{"compound": "Hg2BiI", "space_group": "I-42d", "method": "r2SCAN+rVV10", "ρ_calc [g/cm3]": 7.65, "decomposition energy ΔEd (compound minus competing phases) [meV/atom]": 177, "cohesive energy [eV atom⁻¹]": 1.37, "DOS(EF) [per eV per atom]": 0.02}
{"compound": "MgGa2SiAs4", "space_group": "I-42m", "method": "r2SCAN+rVV10", "ρ_calc [g/cm3]": 4.46, "decomposition energy ΔEd (compound minus competing phases) [meV/atom]": 15, "cohesive energy [eV atom⁻¹]": 3.53}
{"compound": "Au2SnSb", "space_group": "P4/mmm", "method": "DFT (r2SCAN)", "ρ_calc [g/cm3]": 11.40, "decomposition energy ΔEd (compound minus competing phases) [meV/atom]": 30, "cohesive energy [eV atom⁻¹]": 3.22, "DOS(EF) [per eV per atom]": 0.44}
{"compound": "MgW6O12", "space_group": "R3", "method": "DFT-PBEsol", "ρ_calc [g/cm3]": 9.01, "decomposition energy ΔEd (compound minus competing phases) [meV/atom]": 5}
{"compound": "Cd2Ge3TeS5", "space_group": "Cc", "method": "DFT (r2SCAN)", "ρ_calc [g/cm3]": 4.12, "decomposition energy ΔEd (compound minus competing phases) [meV/atom]": 93, "cohesive energy [eV atom⁻¹]": 3.17}
{"compound": "B20 RhGe", "space_group": "P213", "method": "DFT (r2SCAN)", "ρ_calc [g/cm3]": 9.87, "decomposition energy ΔEd (compound minus competing phases) [meV/atom]": 66, "cohesive energy [eV atom⁻¹]": 5.15, "DOS(EF) [per eV per atom]": 0.15, "experiment": "RhGe (Pnma): density = 9.8 g/cm³"}
{"compound": "GaAsHI", "space_group": "P3m1", "method": "r2SCAN+rVV10", "ρ_calc [g/cm3]": 4.61, "decomposition energy ΔEd (compound minus competing phases) [meV/atom]": 51, "cohesive energy [eV atom⁻¹]": 2.75}
{"compound": "Sn(C2H6)(HF)2F2·2H2O", "space_group": "P1", "method": "r2SCAN+rVV10", "ρ_calc [g/cm3]": 2.19, "decomposition energy ΔEd (compound minus competing phases) [meV/atom]": 60, "cohesive energy [eV atom⁻¹]": 3.71}
{"compound": "SrPb2CdO6", "space_group": "R3", "method": "DFT (r2SCAN)", "ρ_calc [g/cm3]": 7.91, "decomposition energy ΔEd (compound minus competing phases) [meV/atom]": 13, "cohesive energy [eV atom⁻¹]": 4.07}
{"compound": "FeSb2", "space_group": "Pnnm", "method": "DFT-PBEsol", "ρ_calc [g/cm3]": 8.59, "decomposition energy ΔEd (compound minus competing phases) [meV/atom]": -36, "DOS(EF) [per eV per atom]": 0.21, "experiment": "density = 8.16 g/cm³ (loellingite, 298 K)"}
{"compound": "Ca3CdO4", "space_group": "R-3m", "method": "DFT (r2SCAN)", "ρ_calc [g/cm3]": 4.54, "decomposition energy ΔEd (compound minus competing phases) [meV/atom]": 4, "cohesive energy [eV atom⁻¹]": 5.07}
{"compound": "TlPb2LaSnSe4S", "space_group": "P63mc", "method": "DFT (r2SCAN)", "ρ_calc [g/cm3]": 6.77, "decomposition energy ΔEd (compound minus competing phases) [meV/atom]": 26, "cohesive energy [eV atom⁻¹]": 3.81}
{"compound": "LiMn2Te3", "space_group": "Imm2", "method": "DFT (r2SCAN)", "ρ_calc [g/cm3]": 4.46, "decomposition energy ΔEd (compound minus competing phases) [meV/atom]": 95, "cohesive energy [eV atom⁻¹]": 3.08, "DOS(EF) [per eV per atom]": 0.39}
{"compound": "Bi4WO8Te", "space_group": "Ima2", "method": "DFT (r2SCAN)", "ρ_calc [g/cm3]": 9.29, "decomposition energy ΔEd (compound minus competing phases) [meV/atom]": 7, "cohesive energy [eV atom⁻¹]": 4.53}
{"compound": "SmY2Ta3O12", "space_group": "P2/c", "method": "DFT (r2SCAN)", "ρ_calc [g/cm3]": 7.87, "decomposition energy ΔEd (compound minus competing phases) [meV/atom]": 2}
{"compound": "La2Cu3Ga5", "space_group": "P4mm", "method": "DFT (r2SCAN)", "ρ_calc [g/cm3]": 7.25, "decomposition energy ΔEd (compound minus competing phases) [meV/atom]": 33, "cohesive energy [eV atom⁻¹]": 3.90, "DOS(EF) [per eV per atom]": 0.42}